Simulation summary

(112̄0)-oriented NiMnF₆ surface (R3̄), 4.9 Å film by GGA-PBEsol -> surface energy 0.87 J m⁻²
(100)-oriented CoY₃ surface (Pnma), 6.9 Å film by GGA-PBEsol -> surface energy 1.16 J m⁻²
(101̄0)-oriented titanium orthosilicate surface (P6₃mc), 4.8 Å film by DFT-LDA (remark: doubtful: it includes the strain energy of another functional's geometry) -> surface energy 1.38 J m⁻²
RbBeF3 (P212121), (001) surface, 6.3 Å film by GGA-PBEsol -> surface energy 0.14 J m⁻²
Sr2Ni4GeSi (P-3m1), (10-10) surface, 7.0 Å film by r²SCAN -> surface energy 1.54 J m⁻²
Rb4SSe (R-3m), (11-20) surface, 8.3 Å film by PBEsol+D3(BJ) (remark: doubtful: it includes the strain energy of another functional's geometry) -> surface energy 0.37 J m⁻²
Cd6S2Se3Te (P31m), (10-10) surface, 12.9 Å film by Stillinger-Weber (force field) -> surface energy 0.81 J m⁻²
(112̄0)-oriented GaV₄MgC₂ surface (P6̄m2), 4.4 Å film by r²SCAN -> surface energy 2.46 J m⁻²
(112̄0)-oriented AuCaP surface (P6₃/mmc), 6.3 Å film by GGA-PBEsol -> surface energy 1.05 J m⁻²
(101̄0)-oriented Au₃Sc₄Ge surface (R3̄m), 6.8 Å film by HSE (remark: doubtful: it includes the strain energy of another functional's geometry) -> surface energy 1.27 J m⁻²
(001)-oriented Al₅Se₈ surface (F4̄3m), 15.6 Å film by HISS (remark: doubtful: it includes the strain energy of another functional's geometry) -> surface energy 0.04 J m⁻²
(110)-oriented Al₅Ni₂Co₂Ru surface (P4mm), 8.2 Å film by HSE (remark: doubtful: it includes the strain energy of another functional's geometry) -> surface energy 2.01 J m⁻²
(110)-oriented AgZr₂Sc₂ surface (I4/mmm), 9.0 Å film by DFT-LDA (remark: doubtful: it includes the strain energy of another functional's geometry) -> surface energy 1.45 J m⁻²
TaWGe (P-62m), (10-10) surface, 12.2 Å film by r²SCAN -> surface energy 2.54 J m⁻²
(010)-oriented Sn₅PbSe₆ surface (C2/m), 6.3 Å film by HSEsol+SOC (remark: doubtful: it includes the strain energy of another functional's geometry) -> surface energy 0.61 J m⁻²
(101̄0)-oriented AlCu₂Ca surface (P6₃/mmc), 3.6 Å film by DFT-LDA (remark: doubtful: it includes the strain energy of another functional's geometry) -> surface energy 1.79 J m⁻²
(110)-oriented Cu₅Au₄Ni surface (P4/mmm), 8.2 Å film by optPBE-vdW (remark: doubtful: it includes the strain energy of another functional's geometry) -> surface energy 1.26 J m⁻²
(101̄0)-oriented GaAg₂Ca surface (R3̄m), 5.2 Å film by HISS (remark: doubtful: it includes the strain energy of another functional's geometry) -> surface energy 0.71 J m⁻²
(100)-oriented rubidium monouranate surface (I4/mmm), 6.5 Å film by r²SCAN -> surface energy 0.64 J m⁻²
(112̄0)-oriented PbHgSr surface (P6₃mc), 5.0 Å film by r²SCAN -> surface energy 0.66 J m⁻²
(100)-oriented Ir₂SrGe₂ surface (I4/mmm), 8.4 Å film by HSE (remark: doubtful: it includes the strain energy of another functional's geometry) -> surface energy 1.44 J m⁻²
(112̄0)-oriented Mo₄C₃ surface (R3m), 4.5 Å film by SevenNet-0 (machine-learned potential) -> surface energy 2.38 J m⁻²
Sr2FeReO6 (I4/m), (100) surface, 8.3 Å film by GGA-PBEsol (remark: doubtful) -> surface energy 1.16 J m⁻²
(100)-oriented NaCsTe surface (P4/nmm), 7.9 Å film by DFT-LDA (remark: doubtful: it includes the strain energy of another functional's geometry) -> surface energy 0.33 J m⁻²
Sr3Ca4 (I4/mmm), (101) surface, 9.0 Å film by HSE (remark: doubtful: it includes the strain energy of another functional's geometry) -> surface energy 0.42 J m⁻²
NbPt2 (Immm), (110) surface, 9.1 Å film by r2SCAN+SOC (remark: doubtful: it includes the strain energy of another functional's geometry) -> surface energy 1.99 J m⁻²
Cu2HgIn2S5 (Cm), (010) surface, 5.9 Å film by r2SCAN+rVV10 -> surface energy 0.68 J m⁻²
(101̄0)-oriented RuCrMo₂N₄ surface (P3̄m1), 4.9 Å film by MACE-MPA-0 (machine-learned potential) -> surface energy 1.22 J m⁻²
(001)-oriented diindium trioxide surface (C2/m), 13.2 Å film by r²SCAN -> surface energy 0.96 J m⁻²
(110)-oriented A15 wolfram surface, 4.4 Å film by GGA-PBEsol -> surface energy 3.85 J m⁻² [experiment: W (Im-3m): mean surface energy 3 J/m²]
(101̄0)-oriented Na₂KCsTe₂ surface (P3̄m1), 13.9 Å film by r²SCAN -> surface energy 0.52 J m⁻²
Mg2Pd3Sb (P-3m1), (11-20) surface, 6.8 Å film by GGA-PBEsol -> surface energy 1.00 J m⁻²